DFT results

HfZrSiP (P-6m2) by PBEsol => ΔE_f -1.02 eV atom⁻¹